Crystal & Case & Functional & Mean bond length around Ce [angstrom] \\
\hline
monoclinic (P21/c) ZrO2 with Ce on 6.25% of the cation sites & clamped to the polar phase's (001) plane at +3% biaxial strain, in its own lowest orientation, one quasi-random Zr30Ce2O64 cell & r2SCAN+rVV10 & 2.259 \\